{"formula": "bare TiN(100)", "case": "ordered monolayer of the carboxylic acid C5H10O2 (R-COOH → RCOO* + ½ H2, R = butyl), 4.48 molecules per nm², 2 per cell", "xc": "optB88-vdW on rev-vdW-DF2 geometries", "remark": "not checked against measurements; noisy by about 0.05 eV", "substrate work function before coating [eV]": 3.18}